Calculated properties

compound & space group & case & theory & layer-resolved ballistic conductance fraction (layer 25 from the top, Si plane) [%] & layer-resolved ballistic conductance fraction (layer 26 from the top, Si plane) [%] & layer-resolved ballistic conductance fraction (layer 27 from the top, Co plane) [%] & layer-resolved ballistic conductance fraction (layer 28 from the top, Si plane) [%] & layer-resolved ballistic conductance fraction (layer 29 from the top, Si plane) [%] \\
\hline
CoSi$_{2}$ & Fm$\bar{3}$m, no. 225 & unsupported 2.97-nm-thick nanosheet with (111) faces, made, 29 atomic layers, symmetric Si termination, as-cut d$_{12}$ = 1.53 Å to the subsurface Si layer, T = 300 K, I ∥ [10$\bar{1}$], atomic-sphere projection & r2SCAN & 1.0 & 1.1 & 8.6 & 1.4 & 2.0 \\